First-principles data

TASK on r2SCAN geometries gives In_Cd-doped wurtzite CdSe (P63mc, 1.39% of Cd sites, 2.4×10²⁰ cm⁻³) (periodically repeated neutral impurity, at the pure host's r2SCAN+rVV10 lattice constants, SOC not included) (remark: the same calculation in HSE06 missed its lab check) a c-axis optical effective mass of the undoped host at the same electron density in the rigid-band approximation of 0.252 m_e and a rigid-band optical mass m*_opt perpendicular to c of the undoped crystal at matched electron density of 0.288 m_e. r²SCAN predicts that I_Se-doped wurtzite CdSe (P63mc, 1.39% of Se sites, 2.4×10²⁰ cm⁻³) (periodically repeated neutral impurity, at the pure host's r2SCAN+rVV10 lattice constants, SOC not included) (remark: the same calculation in HSE06 missed its lab check) has a c-axis optical effective mass of the undoped host at the same electron density in the rigid-band approximation of 0.243 m_e and a rigid-band optical mass m*_opt perpendicular to c of the undoped crystal at matched electron density of 0.270 m_e. LAK on r2SCAN+rVV10 geometries gives γ-InSe (R3m) with Zn on 3.12% of the In sites (5.3×10²⁰ cm⁻³) (bulk layered crystal, periodic array of neutral dopants, site beside 3 Se and 1 In (in its layer's lower half, along z), at the undoped r2SCAN+rVV10 lattice, site symmetry 3m, no spin-orbit coupling) (remark: the same calculation in HSE06 missed its lab check; another form is close in energy, and other methods may prefer it) an optical effective mass along c of the undoped host in the rigid-band approximation at the same hole concentration of 0.254 m_e and an optical mass m*_opt normal to c (undoped host, rigid bands, same hole concentration) of 1.41 m_e. r2SCAN on r2SCAN+rVV10 geometries predicts that 2H-MoSe2 (P63/mmc) with Cl on 1% of the Se sites (3.2×10²⁰ cm⁻³) (bulk layered crystal, periodic array of neutral dopants, at the undoped r2SCAN+rVV10 lattice, site symmetry 3m, no spin-orbit coupling) (remark: the same calculation in HSE06 missed its lab check; another form is close in energy, and other methods may prefer it) has a c-axis optical effective mass of the undoped host at the same electron density in the rigid-band approximation of 0.583 m_e and a rigid-band optical mass m*_opt perpendicular to c of the undoped crystal at matched electron density of 0.670 m_e. TASK on r2SCAN geometries gives GaAlAs2 (P-4m2) doped with zinc to 6.8×10²⁰ cm⁻³ (6.25% of the gallium sites) (non-SOC calculation, ordered alloy host at its undoped r2SCAN lattice constants, periodic neutral impurity array) (remark: the same calculation in HSE06 missed its lab check) an optical effective mass along c of the undoped host in the rigid-band approximation at the same hole concentration of 0.475 m_e and an optical mass m*_opt normal to c (undoped host, rigid bands, same hole concentration) of 0.480 m_e. r²SCAN gives hexagonal wurtzite-phase CdS, space group P6₃mc (No. 186), with Cl on 6.25% of the S sites (1.2×10^21 cm^-3) (periodically repeated neutral impurity, at the pure host's r2SCAN+rVV10 lattice constants, SOC not included) (remark: the same calculation in HSE06 missed its lab check) a c-axis optical effective mass of the undoped host at the same electron density in the rigid-band approximation of 0.487 m_e and a rigid-band optical mass m*_opt perpendicular to c of the undoped crystal at matched electron density of 0.519 m_e. r²SCAN gives Zr-substituted α-Ga2O3 (R-3c, 1.56% Zr on the Ga site, 6.5×10²⁰ cm⁻³) (neutral dopants arranged periodically, fixed undoped r2SCAN cell, without spin-orbit interaction) (remark: the same calculation in HSE06 missed its lab check) a c-axis optical effective mass of the undoped host at the same electron density in the rigid-band approximation of 0.385 m_e and a rigid-band optical mass m*_opt perpendicular to c of the undoped crystal at matched electron density of 0.368 m_e. LAK on r2SCAN+rVV10 geometries gives 2H-phase MoSe2 (P63/mmc) with 1% Sb-for-Se substitution (dopant concentration 3.2×10²⁰ cm⁻³) (ordered uncharged dopants in a bulk layered crystal, r2SCAN+rVV10-optimized lattice of the undoped material, spin-orbit effects ignored) (remark: the same calculation in HSE06 missed its lab check) an optical effective mass along c of the undoped host in the rigid-band approximation at the same hole concentration of 1.14 m_e and an optical mass m*_opt normal to c (undoped host, rigid bands, same hole concentration) of 0.869 m_e. LAK on r2SCAN+rVV10 geometries predicts that γ-InSe (R3m) with 6.25 % of the Se atoms substituted by Cl, i.e. 1.1×10²¹ Cl per cm³ (layered bulk, periodic neutral impurities, site with 3 In neighbors in the layer's upper half (z), cell held at the host r2SCAN+rVV10 lattice, SOC neglected) (remark: the same calculation in HSE06 missed its lab check) has a c-axis optical effective mass of the undoped host at the same electron density in the rigid-band approximation of 0.414 m_e and a rigid-band optical mass m*_opt perpendicular to c of the undoped crystal at matched electron density of 0.417 m_e. HSE06 on r2SCAN+rVV10 geometries gives 2H-phase MoSe2 (P63/mmc) with 2.08% Cl-for-Se substitution (dopant concentration 6.7×10²⁰ cm⁻³) (3D bulk layered phase, charge-neutral ordered dopants, undoped r2SCAN+rVV10 cell, 3m dopant site, no spin-orbit) (remark: this method missed its lab check; another form is close in energy, and other methods may prefer it) a c-axis optical effective mass of the undoped host at the same electron density in the rigid-band approximation of 0.558 m_e and a rigid-band optical mass m*_opt perpendicular to c of the undoped crystal at matched electron density of 0.662 m_e. TASK on r2SCAN geometries predicts that heavily doped InGaZnO4 (R3m) in which 1.4×10²¹ tellurium atoms per cm³ replace 11.1% of the indium atoms (non-SOC calculation, crystal with distinct Ga and Zn layers, ordered array of charge-neutral dopants, local symmetry C_s, undoped lattice constants from r2SCAN) (remark: the same calculation in HSE06 missed its lab check; another form is close in energy, and other methods may prefer it) has a c-axis optical effective mass of the undoped host at the same electron density in the rigid-band approximation of 0.557 m_e and a rigid-band optical mass m*_opt perpendicular to c of the undoped crystal at matched electron density of 0.444 m_e. LAK on r2SCAN geometries predicts that Zn2SnO4 (P4122) with Ce replacing 6.25% of the Zn atoms, i.e. 1.5×10²¹ Ce atoms per cm³ (r2SCAN cell dimensions of the dopant-free crystal, periodic neutral dopants on 4-coordinate sites with O ligands, local point group 2, spin-orbit effects excluded) (remark: the same calculation in HSE06 missed its lab check) has a c-axis optical effective mass of the undoped host at the same electron density in the rigid-band approximation of 0.460 m_e and a rigid-band optical mass m*_opt perpendicular to c of the undoped crystal at matched electron density of 0.470 m_e.